First-principles data

[r2SCAN+rVV10] (101)-oriented α-cristobalite SiO2 with 4.9 single surface silanol groups per square nanometer, etch step (*NH)SiF2(CH3) + HF(g) → *NH2 + SiF3(CH3)(g) (HF breaking the last Si-N back bond), simulation cell of 1.63 nm²: new N-H bond length in the product = 1.01 Å